Computed values

ordered YSc0.5In0.5N2 (space group R-3m)
functional: PBE
cell volume per atom: 13.5 Å³ per atom

ZrCoAs (space group F-43m)
functional: GW (G0W0 from PBE)
computed direct gap Eg,dir: 2.166 eV

Ta3Ni3Ge2Si (space group P-6)
functional: MACE-MPA-0 (machine-learned potential)
cell volume per atom: 14.0 Å³ per atom

CdZn3O4 (space group P3m1)
functional: MACE-MPA-0 (machine-learned potential)
ΔEf: -1.43 eV per atom